formula & space group & case & theory & remark & surface energy per unit area [J m⁻²] \\
\hline
NiPt$_{3}$Al$_{4}$ (11$\bar{2}$0) & R3 & no spin & r2SCAN meta-GGA & - & 1.97 \\
La6Cu7Sb8 & R3 & (11-20) surface & r2SCAN meta-GGA & - & 0.90 \\
Sc$_{3}$Hf$_{2}$B$_{4}$N$_{3}$ (01$\bar{1}$8) & R$\bar{3}$m & - & r2SCAN meta-GGA & - & 2.31 \\
Rb$_{3}$AsSe$_{4}$ (010) & Pnma & - & r2SCAN meta-GGA & - & 0.20 \\
WRu2Ir & Ama2 & (011) surface & r2SCAN meta-GGA & - & 3.00 \\
Ga$_{8}$Al$_{7}$PbAs$_{15}$S (010) & Cm & - & r2SCAN meta-GGA & - & 0.58 \\
ArHgXe$_{34}$ (30$\bar{3}$2) & P$\bar{6}$m2 & - & r2SCAN+rVV10 & - & 0.08 \\
InRh12Sb10Se13 & P3 & (10-12) surface & r2SCAN+rVV10 & - & 1.38 \\
In$_{14}$NbTe$_{14}$ (111) & P$\bar{1}$ & - & r2SCAN+rVV10 & perhaps lowered by a distortion & 0.38 \\
lanthanum sulfofluoride (LaSF) & P6$_{3}$/mmc & (0001) slab & r2SCAN meta-GGA & - & 0.76 \\
antifluorite Rh$_{2}$As (110) & - & - & r2SCAN+rVV10 & - & 1.95 \\
SrZn$_{12}$ (100) & I4/mmm & - & r2SCAN meta-GGA & - & 0.92 \\